Relaxed structures from a DFT study of an As dangling bond (backed by three Ga) near the interface of HfO2 on GaAs(110)

They can include metastable forms and reference structures, such as a clean host or a free molecule. Learned potentials proposed many of the starting structures, and made any amorphous part.

A reaction's end (As48Ga48H5Hf39O79, net moment 1 μB), relaxed in r2SCAN:
219
Lattice="11.3358 0 0 0 12.0234 0 -0.0142 0.5917 27.5038" pbc="T T T"
As 7.107 0.056 0.011
Ga 8.226 2.249 0.086
As 1.273 0.113 0.306
As 6.921 4.348 0.281
Ga 2.862 2.046 0.432
As 1.37 4.041 0.438
Ga 8.543 6.123 0.642
Ga 2.679 10.158 0.567
Ga 8.753 10.327 0.55
As 1.325 8.081 0.726
As 7.391 8.251 0.679
Ga 2.665 6.035 0.792
Ga 5.865 0.153 2.203
As 9.833 2.158 2.188
Ga 0.048 0.225 2.402
As 4.331 2.1 2.412
Ga 0.011 4.054 2.449
Ga 5.696 4.154 2.411
As 4.332 10.218 2.366
As 4.347 6.183 2.506
Ga 5.723 8.21 2.471
As 9.992 6.111 2.583
As 10.015 10.218 2.616
Ga 11.302 8.163 2.707
Ga 8.541 2.143 4.304
As 1.457 0.192 4.431
As 7.104 0.154 4.351
Ga 2.949 2.139 4.44
As 1.489 4.133 4.411
As 7.102 4.131 4.425
Ga 2.897 10.219 4.404
Ga 8.495 6.136 4.509
Ga 2.886 6.164 4.49
As 7.127 8.178 4.492
Ga 8.514 10.202 4.531
As 1.501 8.187 4.569
As 9.947 2.167 6.34
Ga 5.71 0.16 6.376
Ga 0.049 4.159 6.397
Ga 5.705 4.155 6.449
As 4.273 10.197 6.435
Ga 0.042 0.178 6.457
As 4.293 2.155 6.477
As 4.299 6.167 6.491
As 9.957 6.166 6.471
Ga 0.037 8.178 6.537
Ga 5.689 8.191 6.474
As 9.968 10.188 6.505
Ga 8.531 2.173 8.358
As 1.472 4.179 8.385
As 7.129 12.177 8.372
Ga 2.86 2.157 8.474
As 7.106 4.17 8.454
Ga 2.881 6.181 8.501
Ga 8.524 6.178 8.465
As 1.462 8.175 8.52
As 7.11 8.195 8.471
Ga 2.85 10.205 8.452
Ga 8.557 10.18 8.512
As 1.425 12.196 8.494
As 9.984 2.198 10.338
Ga 0.072 4.194 10.369
Ga 5.641 4.173 10.444
Ga 5.685 12.187 10.351
As 4.249 2.151 10.487
As 4.272 6.203 10.524
As 9.941 6.169 10.456
Ga 0.061 8.14 10.539
Ga 5.656 8.231 10.455
As 4.211 10.214 10.474
As 10.005 10.158 10.517
Ga 0.032 12.204 10.548
As 7.277 12.186 12.221
Ga 8.501 2.277 12.255
As 1.528 4.171 12.331
As 7.035 4.193 12.439
Ga 8.389 6.214 12.361
As 7.031 8.232 12.454
Ga 8.573 10.126 12.504
Ga 2.743 10.208 12.502
Ga 2.912 2.132 12.587
As 1.458 8.115 12.576
As 1.37 12.231 12.643
Ga 2.974 6.146 12.653
Ga 5.667 12.109 13.947
Ga 11.325 4.503 14.147
As 10.022 2.341 14.203
As 9.67 6.243 14.409
Ga 11.172 8.202 14.422
As 4.156 10.23 14.419
Ga 5.686 4.169 14.522
Ga 5.651 8.251 14.509
As 4.336 2.072 14.572
Ga 11.118 12.226 14.63
As 4.298 6.193 14.748
As 9.786 10.194 14.681
H 8.968 2.402 15.288
O 1.169 5.078 15.408
O 6.475 11.688 15.608
H 6.609 8.475 15.72
O 7.011 4.138 15.947
O 0.394 8.035 16.318
O 0.068 0.72 16.513
Hf 4.36 11.934 16.635
Hf 8.318 5.633 16.732
Hf 1.557 6.272 16.821
O 8.653 7.901 17.21
O 9.056 3.837 17.296
Hf 10.228 9.071 17.346
O 6.514 6.31 17.43
Hf 7.23 11.634 17.397
O 3.067 1.202 17.471
O 5.838 1.211 17.478
O 2.715 10.763 17.491
Hf 10.373 2.347 17.643
Hf 6.909 2.884 17.61
O 3.218 7.505 17.634
O 8.512 1.333 17.669
O 2.879 4.936 17.699
O 5.36 10.531 17.797
O 8.974 10.67 17.806
O 5.08 3.803 17.857
O 0.221 5.538 18.029
Hf 4.624 5.964 18.021
Hf 1.28 12.206 18.06
O 1.066 2.48 18.193
Hf 3.188 3.041 18.374
Hf 3.684 9.303 18.498
O 8.716 5.964 18.733
O 0.033 10.446 18.712
Hf 7.403 7.576 18.934
O 10.793 0.953 19.131
O 10.627 7.952 19.062
O 5.265 7.79 19.233
O 7.267 11.79 19.497
O 7.147 3.235 19.647
Hf 10.545 5.941 19.628
Hf 9.337 11.685 19.61
O 10.402 3.466 19.661
O 2.138 9.083 19.879
O 7.693 9.277 19.884
O 1.908 0.695 19.984
O 4.311 2.177 20.027
O 2.226 3.777 20.041
O 4.892 5.264 19.982
O 4.192 10.362 20.237
Hf 0.705 2.43 20.44
Hf 0.154 9.164 20.403
Hf 6.268 10.471 20.646
O 7.224 6.776 20.797
Hf 8.765 3.387 20.923
Hf 5.507 3.486 20.936
O 8.919 1.253 20.982
O 0.661 6.413 21.033
O 10.108 10.616 21.128
Hf 3.464 0.61 21.234
O 9.417 5.277 21.212
Hf 5.25 6.823 21.3
O 3.276 7.087 21.446
Hf 2.251 5.187 21.548
O 5.415 12.151 21.536
O 10.067 8.072 21.698
Hf 3.131 9.18 21.771
O 5.31 8.842 21.899
O 0.145 1.302 22.094
O 0.87 3.718 22.11
O 7.205 4.332 22.108
O 4.097 4.319 22.231
O 1.146 8.934 22.26
O 7.473 10.826 22.369
O 2.875 1.901 22.567
Hf 8.182 6.233 22.555
O 3.011 11.095 22.564
O 5.894 2.345 22.691
Hf 9.175 9.58 22.783
Hf 9.654 0.903 22.877
O 9.304 2.999 22.858
Hf 0.199 7.265 23.069
O 5.853 6.526 23.21
O 7.762 8.176 23.186
Hf 6.197 12.33 23.341
O 1.763 5.897 23.377
O 9.995 6.054 23.61
Hf 0.917 2.444 23.756
O 10.033 11.16 23.824
Hf 4.205 3.084 23.948
Hf 5.92 8.736 23.948
O 3.548 8.802 23.935
O 7.869 1.136 24.035
Hf 7.575 3.19 24.007
O 10.247 8.598 24.212
O 5.367 10.69 24.177
O 4.559 1.019 24.489
O 7.806 5.33 24.475
O 10.68 1.473 24.63
Hf 3.383 11.436 24.552
O 1.681 12.506 24.658
O 2.41 3.247 24.832
O 3.995 5.077 24.78
O 0.169 4.242 24.914
O 5.903 3.566 25.008
Hf 5.807 5.733 25.182
O 0.911 7.298 25.175
O 7.55 9.797 25.183
Hf 2.03 5.28 25.289
O 0.982 9.903 25.328
Hf 9.796 5.1 25.369
Hf 11.297 11.694 25.403
O 5.764 7.672 25.586
Hf 2.592 8.561 25.65
H 7.254 10.646 25.565
O 8.802 3.368 25.776
H 7.629 9.231 25.992
Hf 10.775 8.585 26.102
O 3.433 10.346 26.305
O 3.15 6.794 26.424
O 9.769 6.784 26.576
O 10.065 10.437 26.659
H 3.899 2.614 26.78

A reaction's end (As48Ga48H5Hf39O79, net moment 1 μB), relaxed in r2SCAN:
219
Lattice="11.3358 0 0 0 12.0234 0 -0.0142 0.5917 27.5038" pbc="T T T"
As 7.09 0.087 0.023
Ga 8.231 2.261 0.092
As 1.247 0.122 0.292
As 6.899 4.346 0.275
Ga 2.822 2.055 0.434
As 1.266 4.01 0.423
As 7.362 8.377 0.433
Ga 8.497 6.154 0.53
Ga 8.798 10.397 0.523
Ga 2.648 10.167 0.558
As 1.299 8.082 0.732
Ga 2.569 5.988 0.81
Ga 5.844 0.19 2.205
As 9.795 2.171 2.198
Ga 5.635 8.245 2.334
Ga 0.037 0.256 2.399
As 4.296 2.126 2.409
Ga 11.262 4.099 2.442
Ga 5.665 4.175 2.405
As 4.289 10.264 2.351
As 4.299 6.191 2.467
As 9.901 6.177 2.52
As 10.002 10.265 2.598
Ga 11.263 8.199 2.699
Ga 8.503 2.16 4.308
As 1.435 0.226 4.423
As 7.068 0.175 4.353
Ga 2.912 2.179 4.435
As 1.441 4.17 4.384
As 7.072 4.153 4.415
As 7.082 8.207 4.359
Ga 2.859 10.244 4.397
Ga 2.855 6.191 4.473
Ga 8.45 6.169 4.477
Ga 8.483 10.227 4.497
As 1.466 8.208 4.556
As 9.921 2.19 6.332
Ga 0.012 0.197 6.443
Ga 5.675 0.185 6.373
Ga 0.018 4.188 6.384
Ga 5.679 4.177 6.443
As 9.92 6.193 6.438
Ga 5.665 8.215 6.395
As 4.245 10.216 6.416
As 4.262 2.183 6.468
As 4.276 6.19 6.464
Ga 0.007 8.2 6.527
As 9.933 10.205 6.478
Ga 8.509 2.191 8.351
As 1.448 4.201 8.37
As 7.086 4.188 8.445
Ga 8.501 6.199 8.444
As 7.084 8.213 8.412
Ga 2.828 10.219 8.44
As 7.105 12.196 8.362
As 1.401 0.188 8.478
Ga 2.834 2.177 8.467
Ga 2.862 6.203 8.482
As 1.437 8.192 8.506
Ga 8.533 10.197 8.492
As 9.967 2.213 10.328
Ga 5.667 12.202 10.344
Ga 0.054 4.212 10.361
Ga 5.625 4.186 10.44
As 9.92 6.186 10.44
Ga 5.643 8.244 10.415
As 4.23 2.166 10.479
As 4.257 6.218 10.501
Ga 0.043 8.155 10.529
As 4.194 10.227 10.459
As 9.984 10.171 10.501
Ga 0.014 12.218 10.537
Ga 8.487 2.289 12.25
As 7.267 12.196 12.212
As 1.511 4.186 12.326
As 7.019 4.206 12.44
Ga 8.378 6.225 12.354
As 7.016 8.241 12.423
Ga 8.563 10.132 12.496
Ga 2.733 10.219 12.493
Ga 2.9 2.146 12.585
Ga 2.965 6.159 12.631
As 1.446 8.127 12.565
As 1.358 12.242 12.633
Ga 5.665 12.121 13.944
As 10.009 2.342 14.197
Ga 11.312 4.505 14.15
As 9.659 6.25 14.408
Ga 11.173 8.2 14.424
As 4.152 10.24 14.407
Ga 5.675 4.184 14.531
Ga 5.639 8.251 14.485
As 4.329 2.083 14.572
Ga 11.114 12.23 14.627
As 4.269 6.206 14.735
As 9.783 10.194 14.68
H 8.953 2.404 15.281
O 1.141 5.052 15.438
O 6.477 11.694 15.604
H 6.62 8.46 15.681
O 7.005 4.152 15.964
O 0.408 8.026 16.319
O 0.081 0.727 16.509
Hf 4.37 11.931 16.627
Hf 8.321 5.637 16.743
Hf 1.586 6.261 16.822
O 8.666 7.902 17.224
O 9.072 3.839 17.294
Hf 10.248 9.071 17.348
Hf 7.238 11.633 17.394
O 3.082 1.199 17.468
O 5.852 1.217 17.474
O 6.525 6.326 17.456
O 2.736 10.759 17.497
Hf 10.39 2.342 17.644
Hf 6.93 2.883 17.623
O 8.524 1.332 17.68
O 2.915 4.927 17.694
O 3.254 7.496 17.667
O 5.374 10.526 17.781
O 8.986 10.672 17.805
O 5.108 3.809 17.9
O 0.269 5.559 18.067
Hf 4.651 5.959 18.073
Hf 1.295 12.2 18.06
O 1.082 2.479 18.198
Hf 3.217 3.031 18.379
Hf 3.712 9.306 18.506
O 0.064 10.43 18.693
O 8.728 5.957 18.751
Hf 7.44 7.584 18.957
O 10.809 0.942 19.127
O 10.629 7.954 19.075
O 5.307 7.807 19.278
O 7.259 11.781 19.494
Hf 9.335 11.684 19.613
O 7.172 3.237 19.659
O 10.423 3.473 19.665
Hf 10.562 5.945 19.651
O 2.161 9.089 19.89
O 7.743 9.287 19.907
O 1.94 0.69 19.978
O 4.348 2.163 20.041
O 2.263 3.773 20.04
O 4.931 5.282 20.03
O 4.232 10.339 20.248
Hf 0.73 2.428 20.428
Hf 0.173 9.163 20.402
Hf 6.299 10.459 20.675
Hf 8.789 3.398 20.93
O 7.274 6.827 20.852
O 8.936 1.256 20.968
Hf 5.535 3.48 20.961
O 0.688 6.41 21.047
O 10.14 10.611 21.111
Hf 3.497 0.599 21.234
O 9.432 5.284 21.24
Hf 5.298 6.854 21.34
O 3.315 7.083 21.48
Hf 2.287 5.179 21.557
O 5.434 12.113 21.585
O 10.051 8.048 21.714
Hf 3.153 9.174 21.78
O 5.334 8.851 21.994
O 0.168 1.292 22.07
O 0.901 3.712 22.101
O 7.232 4.334 22.125
O 4.109 4.275 22.253
O 1.159 8.924 22.258
O 7.553 10.874 22.339
O 2.89 1.88 22.567
Hf 8.205 6.253 22.602
O 3.038 11.081 22.557
O 5.939 2.316 22.694
Hf 9.189 9.579 22.784
Hf 9.677 0.884 22.853
O 9.337 2.985 22.856
Hf 0.22 7.257 23.076
O 5.916 6.499 23.236
O 1.794 5.888 23.386
O 7.758 8.228 23.38
Hf 6.253 12.293 23.378
O 10.015 6.053 23.634
Hf 0.943 2.42 23.733
O 10.119 11.144 23.776
O 7.923 1.124 24.043
Hf 4.214 3.017 23.956
Hf 7.609 3.166 24.001
O 3.538 8.867 23.978
Hf 5.878 8.663 24.115
O 10.278 8.604 24.203
O 5.475 10.647 24.246
O 4.578 0.956 24.479
O 7.841 5.288 24.495
O 10.719 1.45 24.609
Hf 3.416 11.354 24.55
O 1.736 12.455 24.657
O 2.421 3.19 24.844
O 4.001 5.002 24.795
H 8.208 10.295 24.819
O 0.188 4.203 24.873
O 5.925 3.482 25.016
Hf 5.815 5.621 25.192
O 0.903 7.285 25.17
Hf 2.031 5.232 25.284
Hf 9.833 5.064 25.377
O 1.009 9.873 25.351
Hf 0.006 11.682 25.385
O 5.453 7.489 25.623
Hf 2.595 8.514 25.697
O 8.834 3.341 25.795
Hf 10.771 8.585 26.092
O 6.83 9.493 26.169
O 3.451 10.311 26.338
H 6.591 10.436 26.251
O 3.047 6.709 26.454
O 9.771 6.772 26.55
O 10.066 10.455 26.62
H 3.877 2.648 26.799

A reaction's end (As48Ga48H5Hf39O79, net moment 1 μB), relaxed in r2SCAN:
219
Lattice="11.3358 0 0 0 12.0234 0 -0.0142 0.5917 27.5038" pbc="T T T"
As 7.057 0.1 0.011
Ga 8.198 2.273 0.085
As 1.26 0.128 0.328
As 6.893 4.375 0.277
Ga 2.842 2.055 0.445
As 1.348 4.046 0.451
Ga 8.706 10.366 0.516
Ga 8.508 6.154 0.62
Ga 2.64 10.151 0.578
As 1.271 8.081 0.736
As 7.338 8.307 0.674
Ga 2.633 6.047 0.793
Ga 5.842 0.179 2.201
As 9.814 2.184 2.196
Ga 0.022 0.241 2.412
As 4.312 2.127 2.426
Ga 5.673 4.182 2.401
As 4.306 10.239 2.375
Ga 11.317 4.088 2.45
As 4.326 6.216 2.506
Ga 5.71 8.242 2.512
As 9.953 6.14 2.566
As 9.972 10.257 2.586
Ga 11.259 8.195 2.708
Ga 8.523 2.164 4.298
As 1.44 0.224 4.438
As 7.084 0.18 4.354
Ga 2.929 2.168 4.443
As 1.469 4.162 4.41
As 7.082 4.161 4.423
Ga 2.877 10.243 4.402
Ga 2.866 6.191 4.481
Ga 8.482 6.16 4.503
As 7.111 8.207 4.511
Ga 8.505 10.228 4.519
As 1.473 8.217 4.567
As 9.932 2.196 6.339
Ga 5.699 0.18 6.375
Ga 0.039 4.183 6.393
Ga 5.694 4.176 6.445
As 4.259 10.221 6.434
Ga 0.033 0.198 6.458
As 4.28 2.181 6.477
As 4.283 6.197 6.487
As 9.944 6.193 6.467
Ga 0.028 8.199 6.537
Ga 5.683 8.212 6.483
As 9.954 10.215 6.499
Ga 8.528 2.187 8.355
As 1.463 4.202 8.382
As 7.122 12.199 8.369
As 1.416 0.198 8.498
Ga 2.859 2.175 8.474
As 7.1 4.195 8.45
Ga 2.879 6.198 8.497
Ga 8.523 6.196 8.461
As 1.449 8.202 8.525
As 7.105 8.219 8.476
Ga 2.85 10.22 8.453
Ga 8.556 10.198 8.509
As 9.98 2.216 10.335
Ga 0.073 4.205 10.368
Ga 5.646 4.182 10.445
Ga 5.69 12.197 10.355
As 4.25 2.168 10.482
As 4.272 6.224 10.514
As 9.935 6.187 10.454
Ga 0.058 8.15 10.548
Ga 5.666 8.242 10.461
As 4.21 10.231 10.474
As 9.997 10.183 10.517
Ga 0.039 12.217 10.558
As 7.28 12.201 12.222
Ga 8.51 2.285 12.265
As 1.534 4.183 12.319
As 7.037 4.206 12.437
Ga 8.396 6.221 12.367
As 7.036 8.247 12.459
Ga 8.583 10.134 12.522
Ga 2.746 10.21 12.502
Ga 2.922 2.139 12.589
Ga 2.985 6.151 12.644
As 1.455 8.126 12.576
As 1.375 12.243 12.649
Ga 5.673 12.094 13.958
Ga 0.006 4.513 14.145
As 10.035 2.353 14.197
As 9.678 6.246 14.405
Ga 11.179 8.198 14.437
As 4.16 10.227 14.413
Ga 5.693 4.167 14.531
Ga 5.652 8.245 14.513
As 4.351 2.077 14.56
Ga 11.123 12.234 14.645
As 4.301 6.196 14.723
As 9.798 10.202 14.675
H 8.988 2.424 15.286
O 1.197 5.112 15.38
O 6.472 11.674 15.611
H 6.606 8.467 15.725
O 7.011 4.134 15.939
O 0.403 8.04 16.315
O 0.081 0.716 16.504
Hf 8.323 5.637 16.736
Hf 4.371 11.915 16.658
Hf 1.57 6.268 16.834
O 8.663 7.891 17.192
O 9.06 3.835 17.284
O 6.511 6.296 17.436
Hf 10.239 9.06 17.369
Hf 7.253 11.643 17.401
O 3.076 1.195 17.463
O 5.84 1.213 17.472
O 2.719 10.752 17.498
O 8.512 1.339 17.637
Hf 6.915 2.882 17.612
O 3.222 7.486 17.645
Hf 10.381 2.352 17.66
O 2.889 4.922 17.687
O 5.366 10.534 17.812
O 8.985 10.663 17.794
O 5.088 3.807 17.866
O 0.224 5.517 18.011
Hf 4.629 5.948 18.063
Hf 1.284 12.199 18.067
O 1.077 2.47 18.186
Hf 3.201 3.027 18.385
Hf 3.675 9.29 18.526
O 8.744 5.964 18.711
O 0.021 10.445 18.732
Hf 7.41 7.566 18.932
O 10.798 0.934 19.122
O 10.648 7.944 19.06
O 5.271 7.796 19.238
O 7.285 11.789 19.483
O 7.149 3.224 19.642
O 10.41 3.434 19.638
Hf 10.567 5.937 19.626
Hf 9.359 11.652 19.628
O 2.137 9.075 19.89
O 7.702 9.267 19.865
O 1.927 0.701 19.976
O 4.329 2.176 20.03
O 2.234 3.771 20.038
O 4.854 5.266 20.018
O 4.199 10.342 20.245
Hf 0.718 2.425 20.444
Hf 0.146 9.157 20.444
Hf 6.276 10.472 20.632
O 7.223 6.691 20.739
Hf 8.773 3.344 20.91
O 8.943 1.231 20.972
Hf 5.513 3.485 20.964
O 0.691 6.389 21.018
Hf 3.474 0.614 21.246
O 9.442 5.233 21.18
O 10.114 10.615 21.165
Hf 5.278 6.863 21.313
O 3.298 7.087 21.478
O 5.413 12.133 21.549
Hf 2.285 5.18 21.555
O 10.102 8.065 21.692
Hf 3.138 9.184 21.801
O 5.329 8.858 21.946
O 0.166 1.292 22.087
O 0.885 3.714 22.108
O 7.225 4.278 22.095
O 4.097 4.271 22.26
O 1.158 8.921 22.266
O 7.484 10.846 22.303
Hf 8.202 6.163 22.522
O 3.003 11.109 22.547
O 2.87 1.897 22.578
O 5.907 2.316 22.704
Hf 9.681 0.881 22.874
O 9.315 2.975 22.851
Hf 9.148 9.573 22.852
O 7.784 8.083 22.996
Hf 0.208 7.246 23.064
O 5.892 6.464 23.182
O 1.786 5.888 23.382
Hf 6.22 12.29 23.356
O 10.008 6.017 23.588
Hf 0.94 2.436 23.751
O 10.087 11.163 23.836
O 7.895 1.109 24.04
Hf 4.211 3.041 23.973
Hf 7.588 3.157 24.008
Hf 6.104 8.768 23.968
O 3.445 8.919 23.959
O 10.296 8.554 24.182
O 5.409 10.662 24.226
O 4.559 0.975 24.479
O 7.827 5.293 24.46
Hf 3.403 11.362 24.547
O 10.703 1.48 24.624
O 1.707 12.465 24.677
O 3.997 5.056 24.797
O 7.852 9.668 24.76
O 2.416 3.225 24.856
O 0.181 4.234 24.916
O 5.917 3.545 25.011
Hf 5.812 5.716 25.142
O 0.886 7.267 25.196
Hf 2.03 5.274 25.292
H 7.803 10.465 25.298
Hf 9.804 5.094 25.362
O 0.932 9.884 25.376
Hf 11.31 11.707 25.417
O 5.733 7.653 25.53
Hf 2.543 8.554 25.663
O 8.813 3.361 25.794
Hf 10.701 8.604 26.086
O 3.397 10.33 26.342
O 3.133 6.792 26.439
O 9.729 6.78 26.57
O 10.024 10.469 26.66
H 3.896 2.623 26.811
H 6.41 8.836 26.994

A reaction's end (As48Ga48H5Hf39O79, net moment 1 μB), relaxed in r2SCAN:
219
Lattice="11.3358 0 0 0 12.0234 0 -0.0142 0.5917 27.5038" pbc="T T T"
As 7.08 0.081 0.031
Ga 8.234 2.232 0.088
As 7.53 8.326 0.149
As 1.259 0.137 0.283
As 6.875 4.286 0.287
Ga 2.848 2.05 0.439
As 1.309 4.003 0.425
Ga 2.635 10.168 0.537
Ga 8.819 10.424 0.499
Ga 8.553 5.979 0.578
As 1.279 8.086 0.716
Ga 2.576 6.008 0.785
Ga 5.854 0.183 2.213
As 9.803 2.165 2.192
As 4.3 10.254 2.32
Ga 0.044 0.247 2.386
As 4.301 2.107 2.425
Ga 11.294 4.077 2.429
Ga 5.664 4.15 2.421
Ga 5.635 8.224 2.353
As 4.306 6.177 2.453
As 9.934 6.167 2.556
As 9.991 10.263 2.595
Ga 11.272 8.213 2.691
Ga 8.514 2.154 4.304
As 1.44 0.212 4.415
As 7.076 0.17 4.359
Ga 2.918 2.162 4.442
As 7.078 4.145 4.423
As 1.451 4.157 4.388
As 7.095 8.201 4.353
Ga 2.873 10.23 4.388
Ga 2.86 6.183 4.469
Ga 8.457 6.158 4.491
Ga 8.491 10.225 4.502
As 1.472 8.201 4.551
As 9.931 2.181 6.329
Ga 0.021 0.185 6.441
Ga 5.683 0.18 6.376
Ga 0.024 4.18 6.386
Ga 5.685 4.169 6.447
As 9.929 6.185 6.447
Ga 5.67 8.207 6.394
As 4.254 10.21 6.41
As 4.267 2.175 6.474
As 4.282 6.183 6.46
Ga 0.015 8.193 6.527
As 9.941 10.197 6.48
Ga 8.516 2.185 8.351
As 1.453 4.196 8.372
As 7.092 4.183 8.447
Ga 8.507 6.194 8.45
As 7.09 8.208 8.41
Ga 2.834 10.214 8.437
As 7.111 12.191 8.364
As 1.407 0.183 8.478
Ga 2.839 2.171 8.471
Ga 2.866 6.198 8.481
As 1.443 8.188 8.506
Ga 8.54 10.192 8.493
As 9.973 2.21 10.328
Ga 5.672 12.199 10.346
Ga 0.058 4.209 10.363
Ga 5.629 4.182 10.442
As 9.925 6.183 10.444
Ga 5.646 8.241 10.413
As 4.234 2.163 10.482
As 4.261 6.214 10.499
Ga 0.047 8.152 10.531
As 4.199 10.224 10.457
As 9.989 10.168 10.501
Ga 0.019 12.214 10.538
Ga 8.491 2.288 12.25
As 7.271 12.195 12.212
As 1.514 4.185 12.327
As 7.023 4.204 12.44
Ga 8.381 6.225 12.356
As 7.019 8.24 12.419
Ga 8.566 10.132 12.496
Ga 2.736 10.218 12.493
Ga 2.902 2.145 12.586
Ga 2.967 6.159 12.631
As 1.448 8.126 12.565
As 1.36 12.24 12.635
Ga 5.669 12.121 13.945
As 10.012 2.347 14.196
Ga 11.315 4.51 14.152
As 9.658 6.252 14.411
Ga 11.171 8.202 14.424
As 4.156 10.24 14.405
Ga 5.677 4.186 14.531
Ga 5.643 8.252 14.481
As 4.333 2.083 14.57
Ga 11.11 12.232 14.628
As 4.274 6.208 14.729
As 9.782 10.196 14.678
H 8.957 2.409 15.281
O 1.147 5.064 15.434
O 6.478 11.698 15.604
H 6.627 8.46 15.674
O 7.003 4.156 15.963
O 0.403 8.032 16.319
O 0.072 0.729 16.508
Hf 4.365 11.935 16.627
Hf 8.316 5.643 16.748
Hf 1.577 6.267 16.828
O 8.659 7.907 17.229
O 9.064 3.843 17.298
Hf 10.244 9.076 17.35
Hf 7.232 11.636 17.397
O 3.072 1.205 17.461
O 5.843 1.218 17.475
O 6.52 6.332 17.455
O 2.733 10.764 17.496
Hf 10.381 2.346 17.649
Hf 6.922 2.886 17.621
O 8.515 1.336 17.68
O 2.908 4.935 17.695
O 3.248 7.501 17.663
O 5.368 10.527 17.776
O 8.983 10.677 17.807
O 5.1 3.813 17.897
O 0.252 5.559 18.061
Hf 4.646 5.966 18.072
Hf 1.287 12.201 18.057
O 1.072 2.482 18.197
Hf 3.205 3.036 18.375
Hf 3.712 9.309 18.507
O 0.066 10.429 18.689
O 8.716 5.963 18.756
Hf 7.432 7.592 18.963
O 10.799 0.943 19.127
O 10.628 7.955 19.071
O 5.304 7.817 19.274
O 7.252 11.776 19.496
Hf 9.325 11.688 19.619
O 7.166 3.24 19.656
O 10.415 3.475 19.67
Hf 10.553 5.947 19.653
O 2.161 9.09 19.89
O 7.747 9.291 19.921
O 1.93 0.693 19.972
O 4.335 2.171 20.031
O 2.252 3.778 20.036
O 4.936 5.291 20.022
O 4.227 10.346 20.248
Hf 0.722 2.428 20.432
Hf 0.175 9.163 20.398
Hf 6.293 10.454 20.69
Hf 8.779 3.404 20.934
Hf 5.525 3.488 20.947
O 7.266 6.838 20.859
O 8.924 1.258 20.972
O 0.68 6.409 21.043
O 10.143 10.614 21.11
Hf 3.492 0.596 21.222
O 9.419 5.291 21.24
Hf 5.29 6.855 21.353
O 3.307 7.083 21.47
Hf 2.275 5.181 21.555
O 5.433 12.131 21.56
O 10.044 8.045 21.705
Hf 3.151 9.172 21.782
O 5.327 8.851 21.988
O 0.156 1.289 22.07
O 0.901 3.707 22.104
O 7.22 4.347 22.12
O 4.105 4.291 22.243
O 1.153 8.921 22.256
O 7.542 10.874 22.358
O 2.895 1.879 22.559
Hf 8.195 6.265 22.607
O 3.021 11.083 22.551
O 5.932 2.33 22.685
Hf 9.185 9.574 22.762
Hf 9.663 0.886 22.861
O 9.323 2.99 22.858
Hf 0.208 7.259 23.081
O 5.912 6.511 23.247
O 1.787 5.897 23.384
O 7.746 8.262 23.395
Hf 6.236 12.312 23.36
O 10.006 6.051 23.627
Hf 0.949 2.408 23.737
O 10.034 11.139 23.807
Hf 4.212 3.033 23.948
O 7.904 1.129 24.046
Hf 7.592 3.167 23.996
O 3.538 8.831 23.978
Hf 5.864 8.683 24.142
O 10.258 8.606 24.196
O 5.42 10.67 24.176
O 4.577 0.981 24.483
O 7.837 5.282 24.494
Hf 3.406 11.387 24.539
O 10.706 1.453 24.599
O 1.726 12.479 24.647
O 2.428 3.196 24.843
O 4.001 5.019 24.79
O 0.201 4.185 24.867
O 5.916 3.479 25.019
Hf 5.822 5.624 25.19
O 0.859 7.275 25.172
Hf 2.031 5.24 25.279
O 0.964 9.872 25.317
Hf 9.839 5.029 25.358
Hf -0.013 11.677 25.377
O 5.548 7.483 25.665
Hf 2.529 8.535 25.669
O 8.821 3.323 25.798
Hf 10.687 8.575 26.102
O 6.717 9.624 26.057
H 6.508 10.563 26.219
O 3.416 10.326 26.31
O 3.043 6.744 26.428
H 8.651 8.61 26.452
O 9.849 6.624 26.623
O 10.14 10.543 26.665
H 3.906 2.648 26.809
